Relaxed structures from a DFT study of C on Ga's site in Ga3AlP4 (P-43m)

They can include metastable forms and reference structures, such as a clean host or a free molecule. Learned potentials proposed many of the starting structures, and made any amorphous part.

A periodic cell (Al6CGa17P24, net moment 1 μB), relaxed in DD-RSH-CAM with forces of up to 0.17 eV/Å left:
48
Lattice="-5.4595 -5.4595 5.4595 -5.4595 5.4595 5.4595 -5.4595 0 -10.9189" pbc="T T T"
P -6.665 1.53 -7.128
P -9.581 4.118 -6.787
Al -5.434 0.089 -5.575
Ga -8.11 2.771 -5.539
Ga -8.27 -2.694 -5.386
Al -10.861 -0.11 -5.367
P -6.823 -1.272 -4.161
P -9.491 1.361 -4.137
P -9.861 -3.94 -3.949
P -12.117 -1.664 -3.938
C -11.17 -2.978 -2.98
Ga -5.475 -2.697 -2.777
Ga -2.767 0 -2.763
Ga -13.556 -0.108 -2.682
Ga -8.226 -0.03 -2.688
Ga -10.931 2.697 -2.745
P -9.659 -1.425 -1.456
P -6.839 -4.06 -1.37
P -4.105 -1.372 -1.366
P -6.821 1.361 -1.371
P -9.569 4.068 -1.367
P -12.313 1.358 -1.296
Ga -8.244 -2.66 -0.052
Al -10.872 -0.028 -0.026
Al -5.476 -0.009 -0.007
Al -0.063 0.024 0.021
Ga -8.183 2.712 0.008
P -9.584 -4.057 1.335
P -6.81 -1.387 1.355
P -12.331 -1.274 1.368
P -9.555 1.354 1.369
P -4.126 1.36 1.357
P -6.822 4.081 1.378
Ga -5.421 -2.765 2.707
Ga -10.953 -2.693 2.727
Ga -8.174 -0.019 2.732
Ga -2.708 0.023 2.684
Ga -13.758 0.085 2.764
Ga -5.477 2.696 2.782
P -6.837 -4.106 4.059
P -9.544 -1.363 4.114
P -4.072 -1.353 4.072
P -6.804 1.267 4.179
Al -10.933 -0.005 5.449
Ga -8.208 2.682 5.45
Ga -8.175 -2.762 5.472
P -9.501 1.265 6.835
P -6.844 4.059 6.803

A periodic cell (Al6CGa17P24, charge -1), relaxed in DD-RSH-CAM:
48
Lattice="-5.4595 -5.4595 5.4595 -5.4595 5.4595 5.4595 -5.4595 0 -10.9189" pbc="T T T"
Ga -8.184 -0.004 -8.191
P -6.677 1.504 -7.175
P -9.552 -1.391 -6.82
P -9.568 4.09 -6.795
Al -5.455 0.113 -5.584
Ga -8.076 2.748 -5.555
Ga -8.279 -2.72 -5.348
Al -10.868 -0.135 -5.332
P -6.83 -1.257 -4.15
P -9.481 1.357 -4.137
P -9.906 -3.965 -3.965
P -12.125 -1.719 -3.947
C -11.378 -3.198 -3.189
Ga -5.479 -2.676 -2.766
Ga -2.774 0.014 -2.766
Ga -13.526 -0.135 -2.682
Ga -8.211 -0.003 -2.651
Ga -10.925 2.699 -2.745
P -6.848 -4.04 -1.36
P -9.629 -1.376 -1.429
P -4.099 -1.365 -1.356
P -6.794 1.393 -1.364
P -9.567 4.093 -1.367
P -12.305 1.355 -1.29
Ga -8.235 -2.602 -0.043
Al -10.828 -0.001 -0.014
Al -5.463 0.005 0.001
Al -0.048 0.007 0.011
Ga -8.18 2.733 0.003
P -9.579 -4.04 1.32
P -6.784 -1.376 1.377
P -12.321 -1.254 1.355
P -9.538 1.388 1.393
P -4.106 1.351 1.361
P -6.819 4.092 1.381
Ga -5.423 -2.787 2.731
Ga -10.949 -2.667 2.711
Ga -8.16 -0.003 2.743
Ga -13.763 0.114 2.745
Ga -5.46 2.688 2.773
P -6.849 -4.115 4.071
P -9.558 -1.342 4.097
P -6.785 1.271 4.191
Al -10.934 0.013 5.449
Ga -8.184 -2.736 5.466
Ga -8.198 2.682 5.46
P -9.49 1.261 6.847
P -6.844 4.064 6.811

A periodic cell (Al6CGa17P24, atomic moments summing to 0.5 μB), relaxed in r2SCAN with forces of up to 0.19 eV/Å left:
48
Lattice="-5.4595 -5.4595 5.4595 -5.4595 5.4595 5.4595 -5.4595 0 -10.9189" pbc="T T T"
Ga -8.081 0.079 -8.225
P -6.522 1.52 -6.97
P -9.506 -1.283 -6.828
Al -5.399 0.02 -5.475
Ga -8.11 2.77 -5.53
Al -10.943 -5.375 -5.351
Ga -8.263 -2.69 -5.383
P -9.521 1.357 -4.156
P -6.799 -1.351 -4.122
P -4.078 1.355 -4.058
P -12.271 4.066 -4.093
P -12.206 -1.414 -4.017
P -9.711 -3.934 -3.791
Ga -8.275 -0.109 -2.775
Ga -2.695 0 -2.697
Ga -10.906 2.701 -2.719
Ga -5.494 2.695 -2.711
C -10.666 -2.977 -2.477
P -9.718 -1.663 -1.515
P -4.092 -1.38 -1.377
P -6.877 1.274 -1.376
P -15.015 -1.284 -1.31
P -12.341 1.363 -1.326
P -9.534 4.06 -1.349
Al -10.969 -0.101 -0.081
Ga -8.202 -2.762 -0.01
Al -5.446 -0.005 0.011
Ga -8.173 2.688 0.005
P -9.563 1.283 1.294
P -12.305 -1.356 1.389
P -6.835 -1.366 1.35
P -4.076 1.397 1.374
P -6.821 4.084 1.37
Ga -5.424 -2.696 2.727
Ga -8.202 -0.019 2.726
Ga -10.901 2.694 2.687
Ga -13.67 0.021 2.773
Ga -5.448 2.756 2.771
P -6.796 -4.055 4.118
P -9.566 -1.386 4.099
P -12.26 1.36 4.102
P -6.83 1.358 4.088
Ga -8.144 -2.668 5.503
Al -10.905 -0.01 5.469
Al -5.504 -0.023 5.482
Ga -8.194 2.712 5.452
P -9.551 1.364 6.831
Ga -8.158 -0.025 8.154
